Computed values

We ran HSE06 ΔSCF on r2SCAN+rVV10 geometries on a Hf atom (in Cl2HHf; bonded to H and 2 Cl, and to 2 O of the surface) of the adsorbed product of the step O-HfCl3* + H2 → O-HfHCl2* + HCl (earlier: HfCl4 binds at O-H and loses Cl as HCl) on SiO2(101) (α-cristobalite, single SiOH: 4.9 nm⁻²) (0.61 nm⁻² coverage) (remark: not checked against measurements; the product may have lower forms; less sure for a transition metal in a compound) and found that its hafnium 4f7/2 core-electron binding energy shift (ΔCEBE) from Hf bonded to 4 Cl in gaseous HfCl4 is -1.51 eV.
When a surface Hf atom (bonded to 6 O, and to F of the adsorbate; 1.9 Å below the adsorbate-free surface's top heavy atom) beside intact adsorbed HF on hydroxylated monoclinic HfO2 (-111) facet with 2.3 terminal OH and 2.3 μ-OH groups per nm² (0.76 nm⁻² coverage) is calculated with PBEsol ΔSCF on r2SCAN+rVV10 geometries (remark: its lab check passed, but had no case like this; at best metastable, as a reacted form is lower; less sure for a transition metal in a compound), the XPS chemical shift of Hf 4f7/2 from the substrate component is 0.29 eV.
We ran HSE06 ΔSCF on r2SCAN+rVV10 geometries on a Hf atom (in C9H24HfN3; bonded to 3 N, and to Si of the surface) of the adsorbed product of the step Si-H* + Hf(NEtMe)4 → Si-Hf(NEtMe)3* + HNEtMe on H:Si0.5Ge0.5(100)-(2×1) with both atoms of every dimer singly H-terminated (0.82 nm⁻² coverage) (remark: not checked against measurements; one random arrangement of the alloy; the product may have lower forms; less sure for a transition metal in a compound) and found that its ΔEB(Hf 4f7/2) relative to Hf with 4 N nearest neighbors in gas-phase Hf(NEtMe)4 is -0.17 eV.
We ran RPBE ΔSCF on r2SCAN+rVV10 geometries on a Hf atom (bonded to 4 I, and to O and 2 Ir of the surface) of intact adsorbed HfI4 on O-covered Ir(111) (0.25 ML, fcc sites, 2×2) (0.98 nm⁻² coverage) (remark: not checked against measurements; partly dissociated, with a bond stretched by over 18%; at best metastable, as a reacted form is lower; a bond of the surface opens; less sure for a transition metal in a compound) and found that its ΔEB(Hf 4f7/2) relative to Hf bound to 4 I in HfI4(g), with the adsorbate-free work function φ added to the Fermi-referenced EB is -2.46 eV.
When a Hf atom (in C11H13Hf; bonded to 11 C, and to 2 O of the surface) of reacted HfCp2Me2 (split into C11H13Hf (on O) and CH3 (on Mo)) on Mo(110), with half a layer of O in threefold hollows (2×1) (coverage 0.89 per nm²) is calculated with RPBE ΔSCF on r2SCAN+rVV10 geometries (remark: not checked against measurements; other products may be lower; less sure for a transition metal in a compound), the core-level Hf 4f7/2 binding-energy shift (relative to Hf bonded to 12 C in gaseous HfCp2Me2, after adding the adsorbate-free surface's work function) is 0.09 eV.
We ran r2SCAN ΔSCF on r2SCAN+rVV10 geometries on a Hf atom (in C6H18HfN3; bonded to 3 N, and to 3 O of the surface) of the adsorbed product of the step Hf(NMe2)4 → Hf(NMe2)3* + NMe2* on clean rutile TiO2(110) (0.87 nm⁻² coverage) (remark: not checked against measurements; the product may have lower forms; less sure for a transition metal in a compound) and found that its Hf 4f7/2 CLS (reference: Hf bonded to 4 N in gas-phase TDMAHf) is 1.47 eV, its initial-state part of the Hf 4f7/2 shift (relative to Hf bonded to 4 N in gaseous Hf(NMe2)4) is 2.62 eV and its final-state (screening) part of the Hf 4f7/2 shift (relative to Hf bonded to 4 N in gaseous Hf(NMe2)4) is -1.15 eV.
We ran PBEsol ΔSCF on r2SCAN+rVV10 geometries on a Hf atom (in Cl3Hf; bonded to 3 Cl, and to 2 O of the surface) of the adsorbed product of the step O-H* + HfCl4 → O-HfCl3* + HCl on hydroxylated w-ZnO(0001) with a bridging OH coverage of 5.6 nm⁻² (0.92 nm⁻² coverage) (remark: not checked against measurements; the slab has an unscreened polarization field; the product may have lower forms; less sure for a transition metal in a compound) and found that its hafnium 4f7/2 core-electron binding energy shift (ΔCEBE) from Hf bonded to 4 Cl in gaseous HfCl4 is -4.89 eV.
We ran HSE06 ΔSCF on r2SCAN+rVV10 geometries on a Hf atom (in C6H18HfN3; bonded to 3 N, and to 3 O of the surface) of the adsorbed product of the step O-H* + Hf(NMe2)4 → O-Hf(NMe2)3* + HNMe2 on 4H-SiC(0001) with a monolayer of OH (one on each top Si site) (1.02 nm⁻² coverage) (remark: not checked against measurements; an idealized termination; the product may have lower forms; less sure for a transition metal in a compound) and found that its Hf 4f7/2 CLS (reference: Hf bonded to 4 N in gas-phase TDMAHf) is 0.20 eV.
We ran PBEsol ΔSCF on r2SCAN+rVV10 geometries on a Hf atom (in F4Hf; bonded to 4 F, and to Cl of the surface) of reacted HfF4 (turned into ClF4Hf (with Cl from the slab, on Si)) on silicon (100) surface in the 2×1 reconstruction with one chlorine atom bonded to each dimer atom (0.85 nm⁻² coverage) (remark: not checked against measurements; other products may be lower; less sure, as electrons probably drifted into a level that the hole pulls down; less sure for a transition metal in a compound) and found that its hafnium 4f7/2 core-electron binding energy shift (ΔCEBE) from Hf bonded to 4 F in gaseous HfF4 is -2.35 eV.
We ran HSE06 ΔSCF on r2SCAN+rVV10 geometries on a Hf atom (bonded to 3 N and 5 C, and to 2 O of the surface) of intact adsorbed HfCp(NMe2)3 on bare monoclinic ZrO2(-111) (coverage 0.75 per nm²) (remark: not checked against measurements; less sure for a transition metal in a compound) and found that its ΔBE(Hf 4f7/2) relative to Hf bonded to 3 N and 5 C in HfCp(NMe2)3(g) is 0.67 eV.
We ran r2SCAN ΔSCF on r2SCAN+rVV10 geometries on a Hf atom (in C3H9HfO3; bonded to 3 O, and to 4 N of the surface) of the adsorbed product of the step N-H* + Hf(OMe)4 → N-Hf(OMe)3* + MeOH on β-Si3N4(0001) with 6.0 NH2 and 6.0 NH per nm² (coverage 0.67 per nm²) (remark: not checked against measurements; the product may have lower forms; less sure for a transition metal in a compound) and found that its core-level Hf 4f7/2 binding-energy shift (relative to Hf bonded to 4 O in gaseous Hf(OMe)4) is -2.00 eV, its initial-state part of the Hf 4f7/2 shift (relative to Hf bonded to 4 O in gaseous Hf(OMe)4) is -0.61 eV and its final-state (screening) part of the Hf 4f7/2 shift (relative to Hf bonded to 4 O in gaseous Hf(OMe)4) is -1.39 eV.
We ran PBEsol ΔSCF on r2SCAN+rVV10 geometries on a Hf atom (in C12H27HfO3; bonded to 3 O, and to 3 O of the surface) of the adsorbed product of the step O-H* + Hf(OtBu)4 → O-Hf(OtBu)3* + tBuOH on hydroxylated α-Al2O3(0001), with 15.3 bridging OH per nm² (coverage 0.73 per nm²) (remark: not checked against measurements; the product may have lower forms; less sure for a transition metal in a compound) and found that its core-level Hf 4f7/2 binding-energy shift (relative to Hf bonded to 4 O in gaseous Hf(OtBu)4) is -1.19 eV.
We ran HSE06 ΔSCF on r2SCAN+rVV10 geometries on a Hf atom (in C6H18HfN3; bonded to 3 N, and to P of the surface) of the adsorbed product of the step Hf(NMe2)4 → Hf(NMe2)3* + NMe2* on bare InP (110) substrate (0.68 nm⁻² coverage) (remark: not checked against measurements; the product may have lower forms; less sure for a transition metal in a compound) and found that its Hf 4f7/2 CLS (reference: Hf bonded to 4 N in gas-phase TDMAHf) is 0.66 eV.
When a Hf atom (bonded to 4 Cl, and to 2 O of the surface) of intact adsorbed HfCl4 on clean amorphous InGaZnO4 (0.86 nm⁻² coverage) is calculated with r2SCAN ΔSCF on r2SCAN+rVV10 geometries (remark: not checked against measurements; one small patch, and a learned potential made the glass; less sure for a transition metal in a compound), the hafnium 4f7/2 core-electron binding energy shift (ΔCEBE) from Hf bonded to 4 Cl in gaseous HfCl4 is -1.12 eV, the Hf 4f7/2 BE shift, initial-state part (reference: Hf bonded to 4 Cl in gas-phase HfCl4) is 0.08 eV and the electronic relaxation part of the hafnium 4f7/2 XPS shift, referenced to Hf attached to 4 Cl in HfCl4 vapour is -1.20 eV.